Computed values

gaseous HfF4(OMe2)⁻, doublet, anion of: (dimethyl ether)tetrafluorohafnium by ωB97X-D3(BJ) (remark: the ion is at best metastable) -> largest F-Hf-O angle 117 degrees